## Pt4CuAg3 (space group #10)
r2SCAN+rVV10 results
V/N: 15 Å^3/atom

## KEuF4 (space group #62)
r2SCAN results
remark: the magnetic order is undecided
magnetic moment per atom: 1.0 μB per atom

## Ta2Co3Si(20-23) (space group #194)
r2SCAN results
specific surface energy: 2.9 J/m^2

## KAgO (space group I4/mmm)
HSE06 results
calculated bandgap energy: 2.9 eV

## KTa(BO3)2 (space group #205)
r2SCAN results
enthalpy of formation: -2.7 eV atom⁻¹

## Zr3ZnC (space group #63)
r2SCAN results
V/N: 18 Å^3/atom

## Y3Mn2Co4 (space group #141)
r2SCAN results
density: 6.87 g/cc
E_compound − E_competing phases: 66 meV atom⁻¹
cohesive energy (E_coh): 4.28 eV atom⁻¹
total DOS at the Fermi energy: 0.52 per eV per atom

## Li2Ba2Sr2Sc2HfO8Te2 (space group #139)
r2SCAN results
modulus of rigidity (G): 59 GPa
Young's modulus (Y): 144 GPa

## Li8Hf3TiN8 (space group #2)
r2SCAN results
calculated bandgap energy: 1.9 eV

## Cs6TlPb5Br18 (space group P-1), (10-2) surface
r2SCAN+rVV10 results
remark: perhaps lowered by a distortion
specific surface energy: 0.3 J/m^2

## silica (space group #122)
r2SCAN results
enthalpy of formation: -3.0 eV atom⁻¹
experiment: SiO2 (alpha quartz, P3121): formation enthalpy -910.94 kJ/mol

## langasite-type CTGS
r2SCANh results
enthalpy of formation: -2.9 eV atom⁻¹

## In2GaN3 (space group #8)
r2SCAN results
density: 6.73 g/cc
E_compound − E_competing phases: 22 meV atom⁻¹
cohesive energy (E_coh): 3.93 eV atom⁻¹

## Hf3Sn(10-10) (space group #194)
PBEsol results
electron work function: 4.1 eV

## LuNi3B2 (space group #191)
r2SCAN results
V/N: 11 Å^3/atom

## GdIn11Ge6Te35Se (space group P1)
HSE06 results
calculated minimum direct band gap: 1.38 eV

## KSr3SbO6 (space group R-3c)
r2SCAN results
V/N: 15 Å^3/atom

## Pb2InTe2Br(100) (space group #11)
r2SCAN+rVV10 results
specific surface energy: 0.2 J/m^2

## Be4WN4 (space group #156)
the study of doping limits (r2SCAN, against HSE06's band edges) results
p-type Fermi-level pinning energy above the valence-band maximum: -0.27 eV

## BaSc35As25S10 (space group #25)
r2SCAN results
modulus of rigidity (G): 61 GPa
Young's modulus (Y): 149 GPa

## TaPd2Cu (space group #123)
r2SCAN results
density: 12.93 g/cc
E_compound − E_competing phases: 92 meV atom⁻¹
cohesive energy (E_coh): 5.26 eV atom⁻¹
total DOS at the Fermi energy: 0.53 per eV per atom

## LuY2PtC (space group #63)
r2SCAN results
V/N: 21 Å^3/atom

## Li5Ta6Se12 (space group #157)
r2SCAN results
density: 7.94 g/cc
E_compound − E_competing phases: 15 meV atom⁻¹
cohesive energy (E_coh): 4.86 eV atom⁻¹
total DOS at the Fermi energy: 0.20 per eV per atom

## Hf4Ta2TlPbB8 (space group #25)
r2SCAN results
magnetic moment per atom: 0.0 μB per atom

## Hf3SnO2(AsO4)4 (space group C2/m), neutral O vacancy
r2SCAN results
change in net spin moment caused by a single vacancy: 0.00 μ_B

## MoNi10B3(311) (space group #225), treated as non-magnetic
r2SCAN results
specific surface energy: 2.6 J/m^2

## AuHg2 (space group P63/mmc), (11-21) surface
r2SCAN+rVV10 results
remark: perhaps lowered by a distortion
specific surface energy: 0.5 J/m^2

## CsSr2LaMg8Al8N16 (space group #87)
r2SCAN results
magnetic moment per atom: 0.0 μB per atom

## Zr5AgHg2 (space group #140)
r2SCAN results
maximum atomic magnetic moment μ_max: 0.56 μ_B
magnetisation μ0M: 0.27 T
Fermi-level spin polarization magnitude: 5 %
energy of the lowest non-ferromagnetic order relative to the ferromagnetic state: 5 meV per magnetic atom

## MgRuSi (space group #189)
r2SCAN results
mean formation energy of a set of vacancies: 1.19 eV

## NaScSiO4 (space group #62)
HSE06 results
calculated minimum direct band gap: 6.45 eV
density: 3.25 g/cc
E_compound − E_competing phases: -8 meV atom⁻¹

## HfTi2O6 (space group #62)
HSE06 results
electronic part of the relative permittivity (εel): 5.32
frequency of the softest optical mode at the Brillouin-zone center: 81 cm⁻¹
highest Γ-point phonon frequency including LO–TO splitting: 878 cm⁻¹